Computed values

| compound | symmetry | case | functional | result |
|---|---|---|---|---|
| TlV3O8 | P21/m | - | HSE06 hybrid DFT | calculated band gap 2.62 eV |
| MgPd2Ga | P4/mmm | (110) surface | BEEF-vdW, on RPBE's structures | adsorption energy ΔE_H calculated with the BEEF-vdW functional -0.26 eV; E_ads of CO (BEEF-vdW) -0.78 eV; BEEF-vdW adsorption energy difference E_ads(H) − E_ads(CO) 0.52 eV |
| Na3TaTe4 | Pmn21 | - | r2SCAN+rVV10 | bulk modulus K 16 GPa |
| Y4Ga2O9 (10-1) surface | P21/c | - | r2SCAN meta-GGA | surface energy σ 0.94 J/m2 |
| Ni3Al4O9 (100) surface | C2/m | - | r2SCAN meta-GGA | surface energy σ 0.93 J/m2 |
| MgGaAlSnN4 | P-421c | - | HSE06 hybrid DFT | calculated band gap 1.90 eV |
| AgMg2InTe4 | P-42m | - | r2SCAN meta-GGA | calculated band gap 1.07 eV |
| Mn2Pt2SbSe | P-4m2 | - | r2SCAN meta-GGA | elastic shear modulus 22 GPa; Young's modulus (Y) 63 GPa |
| Hg3CdSe4 | Pmn21 | (230) surface | r2SCAN+rVV10 | surface energy σ 0.30 J/m2 |
| Ta3CoGe2C | Fd-3m | - | r2SCAN meta-GGA | ρ_calc 13.19 g/cm³; cohesion energy 6.71 eV/atom; DOS at the Fermi level 0.458 per eV per atom |
| Hf2ZrO5Se (100) surface | P21/c | - | r2SCAN+rVV10 | surface energy σ 0.32 J/m2 |
| La3Cu5 | Cmcm | - | r2SCAN meta-GGA | Young's modulus (Y) 42 GPa |
| Bi2Mg4O9 | P-3c1 | - | DFT (PBEsol) | volume per atom 11.5 Å^3/atom |
| Cs6ZnAs2Te | R-3m | - | HSE06 hybrid DFT | calculated minimum direct energy gap 1.93 eV; calculated Eg (with SOC) 1.57 eV |
| Nb2Pd2Be15 | R-3m | - | r2SCAN+rVV10 | ρ_calc 4.78 g/cm³; energy relative to the most stable decomposition products 59 meV atom⁻¹; cohesion energy 4.49 eV/atom; DOS at the Fermi level 0.26 per eV per atom |
| K6O(OH)4 | P63mc | - | r2SCAN meta-GGA | calculated band gap 2.53 eV |